Simulation summary

With DFT (r2SCAN), we obtain for hexagonal SnPtPr (space group P-62m, hexagonal) a density of 10.78 g/cm³, an energy above competing phases of -102 meV/atom and a states at Fermi level of 0.29 per eV per atom.

Calculations on CuPdVO6 (space group P-421m) with DFT (r2SCAN) yield a density of 5.86 g/cm³, an energy above competing phases of 94 meV/atom, a cohesive energy of 4.51 eV/atom and a states at Fermi level of 0.22 per eV per atom.

With DFT (r2SCAN), we obtain for tetragonal YbSiAs2 (space group I-42d, tetragonal) a density of 6.22 g/cm³ and a cohesive energy of 3.76 eV/atom.

Calculations on SnS (space group P-4) (no spin) with r²SCAN+rVV10 yield a density of 4.89 g/cm³ and a cohesive energy of 3.76 eV/atom. In experiments on SnS (Pnma), the density is 5.08 g/cm³ (288 to 298 K) and the cohesive energy is 682 kJ/mol (heats of formation).

Calculations on tetragonal Co4Mn2BaAs4 (space group I4/mmm, tetragonal) with DFT (r2SCAN) yield a density of 7.13 g/cm³, an energy above competing phases of 80 meV/atom, a cohesive energy of 3.98 eV/atom and a states at Fermi level of 0.54 per eV per atom.

Calculations on eta-AuSn4 (space group Ccce) with DFT (r2SCAN) yield a density of 8.76 g/cm³, an energy above competing phases of 85 meV/atom, a cohesive energy of 3.27 eV/atom and a states at Fermi level of 0.43 per eV per atom. In the lab, AuSn4 (Aea2) shows a density of 8.931 g/cm³ (297.8 K, specific gravity of alloy at this composition).

With DFT (r2SCAN), we obtain for hexagonal Sn2CoZr3Y3 (space group P-62m, hexagonal) a density of 6.25 g/cm³, an energy above competing phases of 109 meV/atom, a cohesive energy of 4.99 eV/atom and a states at Fermi level of 0.54 per eV per atom.

Calculations on AgAlO2 (space group Pna21) with r²SCAN+rVV10 yield a density of 5.50 g/cm³, an energy above competing phases of 103 meV/atom and a cohesive energy of 5.27 eV/atom.

Calculations on monoclinic BiSb7Te12 (space group C2/m, monoclinic) with r²SCAN+rVV10 yield a density of 6.50 g/cm³, an energy above competing phases of -3 meV/atom and a cohesive energy of 2.76 eV/atom.

Calculations on orthorhombic CaRb7SbTe3 (space group Immm, orthorhombic) with r²SCAN+rVV10 yield a density of 3.26 g/cm³, an energy above competing phases of 66 meV/atom and a cohesive energy of 2.60 eV/atom.

With r²SCAN+rVV10, we obtain for trigonal MgTm4C2S2Br2 (space group P-3m1, trigonal) a density of 7.23 g/cm³ and an energy above competing phases of 34 meV/atom.

Calculations on BiVWO7 (space group P21) with r²SCAN+rVV10 yield a density of 7.50 g/cm³, an energy above competing phases of 106 meV/atom and a cohesive energy of 5.71 eV/atom.